Calculated properties

Compound; System; Functional; Remark; Cl Bader charge (ground state) [e]; QTAIM charge of Cl in the presence of the core hole, including the hole's charge [e]; Extra electrons in the adsorbate's Bader volumes with the core hole relative to the ground state (overestimate of charge transfer); Initial-state Cl 2p3/2 CLS range over like atoms (max − min) [eV]
clean (100) surface of silicon with p(2×2) ordering of buckled dimers; "Cl atom (in Cl2Sn; bonded to Sn, and to Si of the surface; one of 2 alike) of reacted SnCl4 (split into Cl2Sn (on Si) and 2 × Cl (on Si)), coverage 0.85 per nm²"; r2SCAN on r2SCAN+rVV10 geometries; other products may be lower; -0.71; -0.06; 0.28; 0.25